Computed values

formula; symmetry; case; measured; theory; remark; result
Mg3CoCr8O16; Cm; -; -; PBE+U; -; maximum site-projected spin moment 2.940 Bohr magnetons
IrRuCl6; -; sheet, +2% uniaxial strain along a shortest lattice vector; -; DFT-PBE; -; vacuum work function 5.90 eV
PbGe₅C₂; P3m1, No. 156; -; -; vdW-DF; -; DOS within ~0.4 eV of E_F 0.202 states/eV per atom
Ga4NPAs2; Pmm2; -; -; DFT (LDA); -; DOS within ~0.2 eV of E_F 0.199 states/eV per atom
ordered Ru₂Si₀.₅Ge₀.₅; P6̄m2, No. 187; -; -; PW91; -; magnetic moment 0.17 μB/atom
PdAu; R-3m; -1% biaxial strain in the (10-10) plane; -; EAM (force field); -; "total energy per atom referenced to zero strain 1.809 meV atom⁻¹; average in-plane stress (tensile positive) -1.840 GPa"
Janus SnSSe; P3m1; at 1 GPa; -; PBE+D3(BJ); without LO-TO splitting; maximum zone-center phonon frequency (no LO-TO splitting) 308 cm⁻¹
cubic barium titanium oxide; -; +2.4% biaxial strain in the (111) plane, other dimensions held; unstrained BaTiO3 (Pm-3m): band gap 3.41 eV (thermal gap from high-temperature equilibrium conductivity (above 600 C), conductivity minimum vs PO2); rSCAN; -; calculated direct gap E_g,dir 2.049 eV
ordered Mg₀.₅Zn₀.₅In₂O₄; F4̄3m, No. 216; -1% biaxial strain in the (001) plane; -; DFT-PBE; -; "crystallographic density D_x 6.118 g/cm³; average nearest-neighbor distance ⟨d_NN⟩ 2.088 Å; minimum first-shell distance around Mg 2.042 Å; longest Mg–X distance (X = first-shell neighbor) 2.042 Å; lattice strain perpendicular to the (001) planes 1.070 %"
magnesium diiodide; -; sheet; -; hybrid DFT (HSE06); -; calculated direct gap E_g,dir 5.138 eV
Nb₂S₅; Pmmn, No. 59; -; -; DFT (LDA); -; ΔE_f -0.73 eV/atom
tantalum(V) oxide; Pmm2, No. 25; -; Ta2O5 (β): formation enthalpy -489 kcal/mol (powder, 298.15 K, combustion bomb calorimetry); SevenNet-l3i5 (machine-learned potential); doubtful; ΔE_f -2.80 eV/atom
ordered VTa₀.₅Nb₀.₅O₄; C2/m, No. 12; -; -; optB88-vdW; -; ΔE_f -2.96 eV/atom
RbCoMnF6; C2/m; -; -; PBE+U; -; ΔE_f -2.75 eV/atom
ordered Mo₀.₂₅W₀.₇₅S₀.₅Se₁.₅; -; sheet, +1.5% biaxial strain in its plane; -; HSE06@PBE; -; calculated electronic band gap 1.86 eV
zincblende boron antimonide; -; -; -; DFT-PBEsol; -; calculated direct gap E_g,dir 2.757 eV